Q: What does r²SCAN give for InPt$_5$Si(100) (P4/mmm, no. 123) (outermost layer a half-occupied layer of Pt$_2$In, subsurface Pt$_3$Si)?
A: The mean of the two principal surface stresses (tension positive) is 1.9 N/m.

Task: estimate the r2SCAN+rVV10 with HSE06 band edges result for Se on Zn's site in MgZnSe2 (I-42d) (remark: further charges may be stable).
Answer: free-to-bound emission linewidth at 300 K (hole capture in charge state -2) 0.39 eV

Task: estimate the r²SCAN result for a small electron polaron in Nb$_3$O$_{24}$Sc$_{11}$ (P1, no. 1).
Answer: energy gain upon self-trapping 0.76 eV, E$_c$ − E$_t$ 1.56 eV and strain energy of the distorted lattice 0.80 eV

Task: estimate the r2SCAN+rVV10 with HSE06 band edges result for Se replacing P in AgP$_{15}$ (P-1, no. 2) (Wyckoff position 2i (0.37, 0.55, 0.63), at the chemical potential limit that most favours the defect).
Answer: formation energy (charge +1, Fermi level at VBM) -0.52 eV, formation energy (charge 0, Fermi level at VBM) 0.59 eV and formation energy (charge -1, Fermi level at VBM) 1.82 eV

Q: What does r²SCAN give for the (101) facet of Hg-1212 (Hg-1212) (outermost layer CuO, subsurface Ba, from the bulk band edges)?
A: The electron affinity χ is 3.0 eV.

Task: estimate the HSE06 result for C replacing O adjacent to C replacing O in cubic indium sesquioxide (remark: C_O–C_O(+8) is lower with its parts further apart; C_O–C_O(+8) may not be converged; a level of C_O–C_O may be missing).
Answer: net spin moment at charge +8 0 μ_B

Task: estimate the r²SCAN result for N replacing O adjacent to Y replacing Hf in hafnium orthosilicate (I4$_1$/amd, no. 141).
Answer: acceptor ionization energy (0/1−) 1.23 eV and (1−/2−) double acceptor level above the valence band 2.30 eV

Task: estimate the r²SCAN result for InLa$_{14}$Mg(001) (P4/mmm, no. 123) (outermost layer La$_2$MgIn, subsurface 4 La).
Answer: work function Φ 2.8 eV

Q: What does PBE0 give for an oxygen divacancy in IGZO (P2/m, no. 10) (alloy in an ordered configuration) (remark: v_O–v_O(+4) may not be converged)?
A: The association energy ($\mathrm{v_{O}}^{2+}$ + $\mathrm{v_{O}}^{2+}$ → ($\mathrm{v_{O}}$-$\mathrm{v_{O}}$)$^{4+}$, positive means attraction) is -0.52 eV.

Q: What does r2SCAN with HSE06 band edges give for Al vacancy in Ga7AlP8 (F-43m) (remark: further charges may be stable)?
A: The emission FWHM at 300 K for electron capture in charge state -1 is 0.23 eV.

Task: estimate the r2SCAN with HSE06 band edges result for N replacing Te in pyrite-type ruthenium ditelluride (remark: further charges may be stable).
Answer: (3+/2+) triple donor level above the valence band 0.43 eV and (3+/2+) triple donor level below the conduction band 0.30 eV

Task: estimate the r2SCAN+U result for CoCs$_2$F$_6$K(110) (Immm, no. 71) (outermost layer KCoF$_4$, subsurface F, from the bulk band edges).
Answer: ionization potential (IP) 7.1 eV